Computed values

1. ordered Ba0.5Sr0.5Si6 (No. 38): LDA average bond length from Ba to its 18 closest atoms 3.400 Å